Computed values

TiSnTaS6 (Cm) was studied in HSE06+D3(BJ) (remark: doubtful: it includes the strain energy of another functional's geometry), where its energy of formation equals -1.10 eV/atom.
Within r²SCAN, the (11-20) surface of ZnPbF6 (R-3) (film thickness 13.1 Å) is found to have an electron affinity of 7.00 eV.